Compound & Space group & Method & Vibrational free energy at 50 K [meV per atom] & Vibrational free energy at 100 K [meV per atom] & Vibrational free energy at 200 K [meV per atom] & Vibrational free energy at 298 K [meV per atom] & Vibrational free energy at 600 K [meV per atom] & Vibrational free energy at 1000 K [meV per atom] \\
\hline
KTb$_2$CuS$_4$ & Cmcm, No. 63 & r2SCAN meta-GGA & 32 & 28 & 9 & -21 & -155 & -391 \\